Computed values

When Ru$_7$Al in Fm$\bar{3}$m, no. 225 is calculated with SevenNet-0 (machine-learned potential), the longitudinal speed of sound in a polycrystal is 5.036 km/s, the transverse speed of sound in a polycrystal is 0.928 km/s and the elastic Debye temperature is 131.7 K.
We ran HSE12 on ZrTiFe$_2$Ir$_2$Al$_2$ in P$\bar{4}$m2, no. 115 and found that its calculated band gap is 2.11 eV.